Mg2Sc2AlGaO8 (Pm, monoclinic) | DFT (LDA) | average nearest-neighbor distance around Ga (CN = 5) 1.909 angstrom | average nearest-neighbor distance around Al (CN = 5) 1.849 angstrom
Mg6Al2ScGaO12 (Pm, monoclinic) | DFT-PBEsol | average nearest-neighbor distance around Ga (CN = 5) 1.893 angstrom | average nearest-neighbor distance around Sc (CN = 5) 1.984 angstrom